Calculated properties

- trigonal Al2InP2As [P3m1, #156], Va(As)×, 24-atom host supercell: GGA-PBEsol average outward relaxation of the first-neighbor shell around the defect -0.220 Å, greatest distance moved by any host atom 0.418 Å
- tetragonal GaAlP2 [P4/mmm, #123], Al(P)× (next to 4 Al and 2 Ga), 32-atom host supercell: GGA-PBEsol average outward relaxation of the first-neighbor shell around the defect 0.171 Å, greatest distance moved by any host atom 0.186 Å